Simulation summary

1. monoclinic Na3Mn2BiO6 (C2/m): HSE06 shortest distance from Na to its first shell of neighbours 2.258 Å, longest distance from Na to its first shell of neighbours 2.603 Å